Computed values

Task: estimate the r2SCAN result for Mn₄Co₄BiSb₃ (P4̄3m) (cell parameters taken from Mn₄Rh₄BiSb₃) (remark: doubtful: the cells may be in different spin or electronic states, so their differences needn't come from the stated change).
Answer: min. optical phonon freq. at Γ (imag. as negative) -169.2 cm^-1

Task: estimate the HSE06 result for zinc monoselenide (R3m) ((0001) biaxial strain, ε = +1%).
Answer: calculated band-gap energy 2.28 eV
When unstrained ZnSe (F-43m) is measured, the band gap is 2.58 eV (298 K).

Task: estimate the HSE06 result for PtAu3 (P-6m2).
Answer: density of electronic states g(E) within roughly 0.2 eV on either side of the Fermi level 0.306 states/eV per atom and Fermi-surface average of v_F 10.80 10⁵ m/s

Q: What does optB86b-vdW give for MgCuInSn (P3m1)?
A: The ΔH_f is -0.05 eV atom⁻¹.

Q: What does SevenNet-l3i5 (machine-learned potential) give for NaAgCdSiO₄ (I4̄)?
A: The cell volume per atom is 14.4 Å3/atom.

Q: What does r2SCAN+D3(BJ) give for rubidium bisulfide (Cmcm) ((001) biaxial strain, ε = -2%)?
A: The calculated E_g (direct) is 3.636 eV.

Q: What does HSE06 give for rhombohedral bismuth iron oxide (R3c) (-1.5% [0001] uniaxial strain, lateral dimensions fixed) (remark: without LO-TO splitting)?
A: The ω_max(Γ) is 679 cm^-1.
Experiment gives unstrained BiFeO3 (R3c) a highest zone-centre phonon of 598.84 cm⁻¹ (E mode, highest Raman-active mode).

Q: What does LDA give for TiVIr2O8 (Immm)?
A: The magnetization M is 0.04 μB/atom.

Q: What does r2SCAN+SOC give for PbCdSn2Sb4 (I-4)?
A: The density of electronic states g(E) within roughly 0.2 eV on either side of the Fermi level is 0.342 states/eV per atom.

Q: What does PET-OMat-S (machine-learned potential) give for NiCo₄Pd (P2/m) (remark: without LO-TO splitting)?
A: The ω_max(Γ) is 287 cm^-1.

Q: What does PBEsol give for Sb₂Te₅ (Fdd2)?
A: The orientationally averaged effective hole mass (harmonic average) is 0.322 m0.

Task: estimate the r2SCAN result for AsO2 (C2/c).
Answer: min. optical phonon freq. at Γ (imag. as negative) 74.79 cm^-1, isotropic average of the lattice thermal conductivity tensor at 300 K 7.092 W m⁻¹ K⁻¹ and κ_l,avg (300 K, no isotope scattering) 7.094 W m⁻¹ K⁻¹